## hexagonal YPtSn (#186)
optB86b-vdW results
electronic density of states near the Fermi level (within about 0.2 eV): 0.608 states/eV per atom

## tetragonal BaScSn (#129)
DFT (r2SCAN) results
electronic density of states near the Fermi level (within about 0.2 eV): 1.167 states/eV per atom
direction-averaged ω$_p$: 2.365 eV
in-plane Drude plasma frequency: 2.317 eV
ħω_p,c: 2.458 eV
(ρλ)_avg over directions: 22.99 10⁻¹⁶ Ω m²
in-plane ρλ product: 22.28 10⁻¹⁶ Ω m²